Calculations on Se on O's site in HfZrO4 (P-1) (an ordered alloy, on the 2i site with 1 Hf + 2 Zr + 1 O neighbours at a mean 2.20 Å) with DD-RSH-CAM (remark: this charge state isn't settled) yield a nearest-neighbour Se–Zr distance, charge state 0 of 2.47 Å, a Δr(Se) from the lattice site, q = 0 of 0.89 Å, a nearest-neighbour Se–Hf distance, charge state -2 of 2.46 Å and a Δr(Se) from the lattice site, q = -2 of 1.22 Å.